DFT results

Arsenic replacing tellurium (AsTe) (site 2 of 3) in MoTe₂ (P-6m2) (x_As = 2.38%) was studied in HSE12s, where its computed widest band gap in the vicinity of the Fermi level equals 0.796 eV, its computed energy of the lowest unoccupied state relative to the highest occupied state equals 0.293 eV, its net spin magnetisation per cell equals 1 μB and its largest single-site spin moment (m_max) equals 0.590 μB. In the lab, undoped MoTe2 (phase not stated) shows a band gap of 1.0 eV (bulk). Ti₂CoAl₃ (P6₃/mmc) was studied in HSE06 (remark: doubtful), where its bulk modulus equals 121 GPa. Within r2SCAN, Ti₃Cr₂N₅ (001) (Immm) (7.3 Å thick film) is found to have a net spin moment of 0.4 μB per atom. MoW₃Pt₈ (Immm) was studied in EAM (force field), where its G_H equals 49.75 GPa, its Hill-averaged Young's modulus equals 138.6 GPa, its highest Gamma-point phonon wavenumber of the calculated cell equals 205.9 cm⁻¹, its mixing energy relative to MoPt₂ and WPt₂ in the P6/mmm structure equals -1.756 meV/atom, its Poisson's ratio (Hill) equals 0.393 and its speed of sound (longitudinal, polycrystalline) equals 3.893 km s⁻¹. Within HSE06, FeRh₄Si₂ (0001) (R-3m) (6.6 Å thick film) is found to have a computed band gap E_g of 0.0 eV. PdAuAgIn (I-4m2) was studied in r2SCAN, where its a-axis length equals 4.227 Å, its unit-cell parameter c equals 7.790 Å, its crystallographic density D_x equals 12.55 g/cc, its mean NN distance equals 2.874 Å and its minimum nearest-neighbour distance equals 2.874 Å. Within SCAN+rVV10, Sr substituting for Na (site 3 of 3) in Na5NpO6 (C2/m) (1 in 15) is found to have a net spin magnetisation per cell of 1 μB and a largest single-site spin moment (m_max) of 0.339 μB. Ni₂Si (Fm-3m) was studied in r2SCAN, where its DOS within ~0.2 eV of E_F equals 0.669 states/eV per atom and its average Fermi velocity equals 4.425 10⁵ m/s. InCrO₂ (11-20) (R-3m) (9.0 Å thick film) was studied in MVS, where its largest single-site spin moment (m_max) equals 2.942 μB. WIrCo₂ (Cmcm) was studied in optB88-vdW, where its DOS within ~0.2 eV of E_F equals 0.833 states/eV per atom, its spin polarization near the Fermi level equals 6.88 % and its largest single-site spin moment (m_max) equals 0.337 μB. Within TM, H substituting for O (next to 1 Ni and 2 W) in NiWO4 (P2/c) (6.25% H) (remark: not the ground state) is found to have a net spin magnetisation per cell of 7 μB and a largest single-site spin moment (m_max) of 1.552 μB. CaZnAs (010) (C2/m) (6.3 Å thick film) was studied in LDA, where its E_vac − E_VBM equals 3.7 eV. FeRhCoGa (F-43m) was studied in PBEsol, where its lowest zone-center optical phonon frequency (negative if imaginary) equals 209.0 cm⁻¹. BaSrMgSi₂O₇ (P2₁) was studied in HSE06, where its mixing energy relative to Ba₂MgSi₂O₇ and Sr₂MgSi₂O₇ in the P-421m structure equals 1.672 meV/atom. Neutral oxygen at an interstitial site (Oᵢ) in ScPtIn₂ (C2/m) (periodic cell with 32 atoms) was studied in HSE06, where its DOS within ~0.4 eV of E_F equals 0.362 states/eV per atom. Within HISS+SOC, La2Ir2Al3 (C2/m) is found to have an average volume per atom of 21 Å3/atom. Within PBEsol+DMFT, rhombohedral LaCuO₃ is found to have a maximum long-time d-shell magnetic moment in the paramagnetic phase of 0.104 μB and a largest instantaneous d-shell magnetic moment of 0.941 μB. A neutral vacancy on the selenium sublattice (VSe) (site 4 of 8) in Nb₂WMoSe₈ (P3m1) (36-atom cell, chemical potentials of the pure elements) was studied in HSE06 (remark: doubtful: it includes the strain energy of another functional's geometry), where its defect formation energy equals 3.6 eV. MnAl₆Si₂ (10-10) (P-62m) (5.9 Å thick film) was studied in PBEsol, where its work function equals 4.2 eV. Within LDA, Bi substituting for Se (3-fold site) in ScSe5 (Cmcm) (1 in 30) (remark: doubtful) is found to have a DOS within ~0.4 eV of E_F of 0.222 states/eV per atom. Within rMS-RPBEl, Sc₅As₃Se₃ (Pmm2) is found to have an effective mass of electrons of 1.47 m₀. Ga₃AlAs₄ (11-20) (P3m1) (10.0 Å thick film) was studied in PBEsol, where its surface energy σ equals 0.6 J m⁻². Co2ZnSi (Fm-3m) was studied in PBEsol, where its DOS within ~0.4 eV of E_F equals 0.600 states/eV per atom. Y₅RhAu₄ (110) (P4/mmm) (10.0 Å thick film) was studied in HSE06 (remark: doubtful: it includes the strain energy of another functional's geometry), where its surface energy σ equals 1.0 J m⁻². Within HSE06, Ce substituting for V in Sr3V2O8 (R-3m) (1 in 4) (remark: doubtful: differences from other cells or methods may come from unequal k-meshes, smearings or other settings) is found to have a computed widest band gap in the vicinity of the Fermi level of 2.401 eV, a net spin magnetisation per cell of 0.500 μB and a largest single-site spin moment (m_max) of 0.142 μB. Measurements on undoped Sr3V2O8 (rhombohedral, R-3m) find an optical gap of 3.85 eV (fundamental absorption boundary, optical absorption). Within r²SCAN+D4, a neutral Cs vacancy (8-fold site) in Cs3CdCl5 (I4/mcm) (36-atom cell, from the pure elements) (remark: doubtful: it includes the strain energy of another functional's geometry) is found to have a defect formation energy of 5.6 eV. The (010) surface of CaP4 (P21/c) (12.9 Å film) was studied in r2SCAN, where its surface energy σ equals 0.8 J m⁻². Chlorine replacing oxygen (Cl_O) (site 3 of 5) in SrBiVO₅ (P-1) (1 in every 20 substituted) was studied in r2SCAN, where its net spin magnetisation per cell equals 1 μB and its largest single-site spin moment (m_max) equals 0.161 μB. Within r2SCAN, the neutral silicon self-interstitial (Siᵢ) in Ti₄SiC₂As (P-6m2) (32-atom cell, chemical potentials of the pure elements) is found to have a defect formation energy of 0.8 eV. Within HSE06, the (110) surface of CrTiZrN3 (I4mm) (8.7 Å film) is found to have a DOS within ~0.2 eV of E_F of 0.130 states/eV per atom, a spin polarization near the Fermi level of -37.44 % and a largest single-site spin moment (m_max) of 3.151 μB. Within HSE12s, SrGaSi (P-6m2) is found to have a computed band gap E_g of 0.0 eV. RbMoTeO₆ (P312) was studied in LDA, where its DOS within ~0.2 eV of E_F equals 0.218 states/eV per atom.